Calculated properties

barium lanthanum gold telluride (BaLaAuTe3) (space group P2_1/m), neutral V_Te defect (next to 2 Ba and 3 La), 24-atom supercell, referenced to the pure elements
functional: DFT (r2SCAN)
remark: doubtful: it includes the strain energy of another functional's geometry
ΔE_f: 4.02 eV